According to HSE06 at r²SCAN's lattice, Bi on a lattice site adjacent to a N interstitial defect (Bi_Si–N_i) in Si (q = 0, point group Cs) has a mean distance from N to 3 Si neighbours (for the defect's N, 64-site cell, one k-point) of 1.730 Å.